Simulation summary

TlSe-type In0.5Ga0.5Te, pressurized to 1 GPa / r2SCAN meta-GGA / unit cell dimension a: 8.398 angstrom / unit cell dimension c: 6.735 angstrom / volumetric mass density: 6.149 g/cm^3 / mean distance to the closest neighbouring atom: 2.826 angstrom / minimum first-shell distance around In: 3.368 angstrom / largest In–ligand distance in the first coordination shell: 3.537 angstrom
TlGeSbI6 (P312, trigonal) / r2SCAN meta-GGA / unit cell dimension a: 7.710 angstrom / unit cell dimension c: 7.648 angstrom / volumetric mass density: 4.893 g/cm^3 / mean distance to the closest neighbouring atom: 3.069 angstrom
LaLiSTe (R-3m, rhombohedral), (10-10) in-plane biaxial strain of -0.75% / HSE06 hybrid DFT / unit cell dimension a: 4.718 angstrom / unit cell dimension c: 34.36 angstrom / volumetric mass density: 4.630 g/cm^3 / mean distance to the closest neighbouring atom: 2.804 angstrom / minimum first-shell distance around Te: 2.791 angstrom / largest Te–ligand distance in the first coordination shell: 2.845 angstrom
intermetallic TaAu5 (Amm2, orthorhombic) / GGA-PBEsol / unit cell dimension a: 4.829 angstrom / lattice constant b: 8.543 angstrom / unit cell dimension c: 4.921 angstrom / volumetric mass density: 19.07 g/cm^3 / mean distance to the closest neighbouring atom: 2.789 angstrom / average distance between Ta and its 12 nearest neighbours: 2.865 angstrom
ordered NbSe0.75S0.25 (P-6m2, hexagonal) / r2SCAN meta-GGA / unit cell dimension a: 6.828 angstrom / unit cell dimension c: 3.456 angstrom / volumetric mass density: 7.623 g/cm^3 / mean distance to the closest neighbouring atom: 2.552 angstrom / minimum first-shell distance around Se: 2.641 angstrom / largest Se–ligand distance in the first coordination shell: 2.702 angstrom
GeSi5 (I-4m2, tetragonal) / r2SCAN meta-GGA / unit cell dimension a: 3.872 angstrom / unit cell dimension c: 16.41 angstrom / volumetric mass density: 2.877 g/cm^3 / mean distance to the closest neighbouring atom: 2.364 angstrom / minimum first-shell distance around Ge: 2.390 angstrom / largest Ge–ligand distance in the first coordination shell: 2.390 angstrom
ordered InAs0.5Sb0.5 (P4/nmm, tetragonal) / r2SCAN meta-GGA / unit cell dimension a: 5.785 angstrom / unit cell dimension c: 6.397 angstrom / volumetric mass density: 6.612 g/cm^3 / mean distance to the closest neighbouring atom: 2.803 angstrom
InGa2TeSe2 (P3m1, trigonal), (0001) in-plane biaxial strain of +2.4% / r²SCAN+D3(BJ) / unit cell dimension a: 4.049 angstrom / unit cell dimension c: 24.48 angstrom / volumetric mass density: 5.160 g/cm^3 / mean distance to the closest neighbouring atom: 2.581 angstrom / minimum first-shell distance around Te: 2.655 angstrom / largest Te–ligand distance in the first coordination shell: 2.659 angstrom